[r2SCAN meta-GGA] GST225 (010) surface (Cm), 9.0 Å film: surface energy = 0.21 J/m2
[optB88-vdW] IrAsI (P3m1), free-standing 2D crystal, 1 layer (remark: doubtful): workfunction = 4.50 eV
[DFT (PBEsol)] In2Ga3As5 (11-20) surface (R3m), 4.1 Å film: ionization potential = 5.21 eV
[DFT (PBE)] CdZn3O4 (11-20) surface (P3m1), 5.0 Å film: ionization potential = 5.88 eV
[MACE-MPA-0+D3(BJ) (machine-learned potential)] WMo3S8 (Pmm2), neutral v_Mo (site 3 of 3), 24-atom cell, from the pure elements: E_form = 5.17 eV
[DFT (PBE)] aluminium nitride (110) surface (F-43m), 9.3 Å film: ionization potential = 5.66 eV [lab value: AlN (P63mc): ionisation energy 9.5 eV (air-exposed epitaxial film, unchanged after sputter and anneal, synchrotron ARUPS)]
[PBE0@PBE] monoclinic InSe (C2/m), sheet, 4 layers: calculated direct gap E_g,dir = 2.514 eV [lab value: bulk InSe (rhombohedral, R3m): smallest direct gap 1.35 eV]
[r2SCAN meta-GGA] ferroelectric lithium metatantalate, neutral v_O, 40-atom cell: calculated widest band gap in the vicinity of the Fermi level = 3.207 eV, calculated highest occupied to lowest unoccupied eigenvalue gap = 0.851 eV [lab value: undoped LiTaO3 (R3c): band gap 4.7 eV]
[MS2] AlB2-type hafnium diboride, neutral H_i, 24-atom cell, Hf-rich (remark: doubtful: it includes the strain energy of another functional's geometry): E_form = 1.76 eV
[DFT (PBEsol)] CaMnBi2 (100) surface (P4/nmm), 6.8 Å film (remark: not the ground state): average nearest-neighbor distance = 2.910 Å, distance between the top and bottom atomic planes of the slab = 4.747 Å, minimum nearest-neighbour distance = 2.556 Å
[DFT (PBE)] Hf2ZrS6, free-standing 2D crystal: unit-cell parameter a = 3.662 Å, lattice constant b = 19.02 Å, vertical height h between the lowest and highest atoms = 2.897 Å
[DFT (PBEsol)] carbon (R-3m), P_C, under +0.5% of biaxial strain in the (111) plane, 6.25% P: calculated widest band gap in the vicinity of the Fermi level = 3.066 eV, calculated highest occupied to lowest unoccupied eigenvalue gap = 0.000 eV [lab value: undoped C (diamond, Fd-3m): band gap 5.6 eV]